First-principles data

formula & space group & case & experiment & method & remark & result \\
\hline
VO2 & P-1 & (010) surface, 15.0 Å film & - & HSE06 & - & ionization potential 6.39 eV \\
CaCu3S3 & R-3 & - & - & r2SCAN+rVV10 & - & density of states within about 0.4 eV of the Fermi level 0.634 states/eV per atom \\
monoclinic Ba$_{3}$Rh$_{7}$B$_{2}$ & C2/m, #12 & neutral B vacancy, 36-atom supercell, elemental reference states & - & MACE-MPA-0 (machine-learned potential) & - & formation energy 2.56 eV \\
trigonal Fr$_{3}$TeSe & P3, #143 & Sb at the Se position, 1 out of 6 & - & PBEsol & - & lattice constant a 9.780 Å; lattice constant c 5.874 Å; mean distance from the doped site to its nearest neighbour 2.593 Å; change in volume per atom 1.196 % \\
orthorhombic PdCuSn$_{4}$ & Fmmm, #69 & Cd at the Cu position, 1 out of 4 & - & HSE06 & - & density of states within about 0.4 eV of the Fermi level 0.350 states/eV per atom \\
orthorhombic Co$_{2}$Pt$_{2}$Cu & Imm2, #44 & (010) slab, thickness t = 7.2 Å & - & HISS & - & magnetic moment 0.97 μB/atom \\
Ti5Nb5Si6 & Amm2 & Mn substituting for Nb (next to 6 Nb, 5 Si and 4 Ti), 1 in 10 & - & HSE06 & - & density of states within about 0.4 eV of the Fermi level 0.529 states/eV per atom; spin polarisation near the Fermi level -4.22 %; net spin moment of the cell 4.021 μB; largest spin moment on one atom 4.137 μB \\
tetragonal LaScGa$_{6}$ & P4/mmm, #123 & In at the Ga position (next to 8 Ga and 4 La), 1 out of 24 & - & PBEsol & - & substitution energy 0.32 eV \\
tetragonal TaPd & P4/mmm, #123 & - & - & LDA & - & calculated band gap 0.00 eV \\
trigonal Ag$_{5}$Pb$_{2}$O$_{6}$ & P$\bar{3}$1m, #162 & C at the O position, 1 out of 12 & - & revTPSS & doubtful: it includes the strain energy of another functional's geometry & substitution energy 4.79 eV \\
monoclinic Cs$_{3}$BP$_{2}$ & C2/c, #15 & Se at the P position, 1 out of 8 & - & HSE06 & doubtful: it includes the strain energy of another functional's geometry & substitution energy 0.32 eV \\
orthorhombic TlCdBr$_{3}$ & Pnma, #62 & (001) slab, thickness t = 7.6 Å & - & r2SCAN & - & calculated band gap 3.81 eV \\
chalcopyrite AgInS2 & I-42d & - & band gap = 1.9 eV (chalcopyrite, direct, at unspecified low temperature, electroreflectance) & HSE06 & - & calculated widest gap near the Fermi level 1.539 eV; calculated gap between filled and empty levels 1.539 eV \\
cubic Ti$_{2}$CoCu & Fm$\bar{3}$m, #225 & (110) slab, thickness t = 4.2 Å & - & HSE06 & - & density of states within about 0.2 eV of the Fermi level 0.644 states/eV per atom \\
tetragonal TiTa$_{3}$Co$_{8}$ & P$\bar{4}$m2, #115 & - & - & r2SCAN & - & lattice constant a 4.763 Å; lattice constant c 6.726 Å \\
MgAg2TiSe4 & I-4 & - & - & MACE-MPA-0 (machine-learned potential) & - & volume 27.2 Å³/atom \\
hexagonal MgCo$_{6}$AsP$_{3}$ & P$\bar{6}$m2, #187 & Mn at the Co position (4-fold site), 1 out of 18 & - & r2SCAN & - & lattice constant a 6.606 Å; lattice constant c 3.363 Å; mean distance from the doped site to its 4 nearest neighbours 2.236 Å; change in volume per atom 0.282 % \\
monoclinic Ga$_{3}$Al$_{2}$P$_{2}$As$_{3}$ & Cm, #8 & neutral Al antisite on the As site (next to 3 Al and 1 Ga), 30-atom host supercell & - & r2SCAN & - & net spin moment of the cell 2 μB; largest spin moment on one atom 0.284 μB \\
tetragonal Mg$_{2}$Pd$_{9}$In & P4/mmm, #123 & - & - & HSE06 & - & density of states within about 0.4 eV of the Fermi level 0.591 states/eV per atom \\
Ta3Nb5Pb & Imm2 & - & - & HSE06 & - & calculated band gap 0.00 eV \\
BaLaTe2 & R-3m & (11-20) surface, 7.0 Å film & - & PBEsol & - & work function 2.73 eV \\
hexagonal KZnP & P6$_{3}$/mmc, #194 & (11$\bar{2}$0) slab, thickness t = 4.0 Å & - & HSE06 & - & calculated smallest direct gap 1.907 eV \\
TiMoGe4 & C2/m & V substituting for Ti, 1 in 6 & - & r2SCAN+D3(BJ) & doubtful: it includes the strain energy of another functional's geometry & substitution energy 0.59 eV \\
Hf2V3Fe & R-3m & - & - & r2SCAN & - & lattice constant a 5.163 Å; lattice constant c 12.00 Å \\
rhombohedral Hf$_{6}$Nb$_{6}$SnSi$_{3}$ & R$\bar{3}$, #148 & - & - & MACE-MPA-0 (machine-learned potential) & - & elastic constant C44 80.86 GPa; highest zone-centre vibration of the computed cell 246.4 cm⁻¹; energy of mixing from Hf3Nb3Si2 and Hf3Nb3Sn2 in the R-3 structure 10.58 meV/atom; Poisson's ratio (Hill average) 0.293; longitudinal speed of sound in a polycrystal 4.892 km/s; transverse speed of sound in a polycrystal 2.645 km/s \\
KRbReBr6 & F-43m & - & - & r2SCAN & not the ground state & volume 32.2 Å³/atom \\
tetragonal Cu$_{2}$InAlSe$_{4}$ & I$\bar{4}$2m, #121 & (100) slab, thickness t = 14.2 Å & - & HSE06 & - & calculated smallest direct gap 1.335 eV \\
Gd2S3-type yttria & - & (001) slab, thickness t = 6.4 Å & bulk Y2O3 (Ia-3): band gap = 5.6 eV (approximate) & GW (G₀W₀@PBE) & - & calculated smallest direct gap 5.366 eV \\
monoclinic Hg$_{4}$SiSe$_{6}$ & Cc, #9 & - & - & HSE06 & - & calculated widest gap near the Fermi level 0.773 eV; calculated gap between filled and empty levels 0.773 eV \\
orthorhombic Ti$_{3}$AgCu$_{4}$ & Pmm2, #25 & Au at the Ag position, 1 out of 4 & - & HSE06 & - & density of states within about 0.4 eV of the Fermi level 0.542 states/eV per atom \\
MgTmSn & I4/mmm & - & - & r2SCAN & - & magnetic moment 0.52 μB/atom \\
tetragonal ScZrTiAl & P4/nmm, #129 & - & - & r2SCAN & - & lattice constant a 4.196 Å; lattice constant c 8.936 Å; density 4.455 g/cm³; mean distance to the nearest neighbour 2.951 Å; shortest distance between two atoms 2.935 Å \\